DFT results

Compound, Symmetry, Case, Theory, a_iso(¹⁷O) [MHz], Electron–nuclear dipolar coupling constant T for ¹⁷O (A∥ = A_iso + 2T) [MHz], Electric quadrupole interaction constant eQV_zz/h of O-17 [MHz], Voronoi atomic spin population ρ [electrons]
ordered Hf₀.₅Zr₀.₅O₂, "Pc, #7", "substitutional magnesium on the hafnium site next to substitutional nitrogen on the oxygen site, polar orthorhombic phase, Hf and Zr in alternate (001) planes, charge +2, spin 1/2, on the O site with 2 Hf and 1 Zr at a mean 2.11 Å, about C1 symmetry, nucleus: O with 1 N at 1.34 Å, 1 Mg at 2.09 Å, 1 Zr at 2.39 Å and 1 Hf at 2.89 Å, 1.34 Å from the atom with the most spin", PBEsol on HSE06 geometries, -9.80, -35.1, -11.4, 0.204
baddeleyite-type HfO₂, -, "substitutional carbon on the oxygen site next to a copper interstitial, charge 0, spin 1/2, on the O site with 4 Hf at a mean 2.20 Å, about C1 symmetry, nucleus: O with 3 Hf at 2.05 to 2.14 Å, 2.9 Å from the atom with the most spin", PBEsol on HSE06 geometries, -6.73, -4.18, 0.54, 0.029
alpha-Al₂O₃, "R-3c, #167", "substitutional calcium on the aluminum site next to substitutional calcium on the aluminum site, charge -1, spin 1/2, about C1 symmetry, nucleus: O with 3 Al at 1.85 to 1.96 Å and 1 Ca at 2.40 Å, 2.2 Å from the atom with the most spin", PBEsol on HSE06 geometries, -38.8, -60.1, -5.17, 0.378
m-ZrO₂, -, "substitutional aluminum on the zirconium site next to an oxygen vacancy, charge 0, spin 1/2, on the O site with 3 Zr at a mean 2.09 Å, about C1 symmetry, nucleus: O with 3 Zr at 2.05 to 2.15 Å, 4.55 Å from the atom with the most spin", PBEsol on HSE06 geometries, -5.29, -3.38, 1.66, 0.048